Simulation summary

formula	symmetry	case	functional	polar phonon effective energy ħω_eff [meV]	P-wave modulus (AMSET input) [GPa]
Hf16Mg15N32Os	P-4m2, No. 115	temperature: 300, carriers: holes, doping: 19	DFT-r2SCAN	66	425
Ni2O7Y2	Fd-3m, No. 227	temperature: 300, carriers: electrons, doping: 19	r2SCAN+U	43	362
Ag6Al11Cu6S24Tl	C2, No. 5	temperature: 300, carriers: electrons, doping: 19	DFT-r2SCAN	40	113